DFT results

[r²SCAN+rVV10] Ba₂N₂S [C2/c]: separation of the two highest valence bands in the VBM spin channel = 0.15 eV
[r²SCAN] Cu₂FeGeS₄ [I4̄]: separation of the two highest valence bands in the VBM spin channel = 0.06 eV